Simulation summary

Pb(001) on TiSi(001) (FeB structure) was studied in r2SCAN+rVV10, where its work of separation equals 1.28 J/m2, its work of adhesion (capped at twice the metal surface energy) equals 0.93 J/m2, its θc equals 0 ° and its vertical distance across the interface equals 2.09 Å.
the β-(Al0.75Ga0.25)2O3/β-(Al0.625Ga0.375)2O3 heterojunction, (−201) orientation, at the in-plane lattice constant of β-(Al0.75Ga0.25)2O3 was studied in a dielectric-dependent hybrid + SOC (remark: this method failed a lab check: barrier for holes), where its Ev(first layer) - Ev(second layer) equals -0.104 eV.